Computed values

LiBa2AgP2 [P-6m2] / WC / electron effective mass 0.44 m_e